[r2SCAN+D3(BJ)] TaSeS (Cm) (remark: doubtful: it includes the strain energy of another functional's geometry): mixing energy relative to TaS₂ and TaSe₂ in the R-3m structure = -0.232 meV atom⁻¹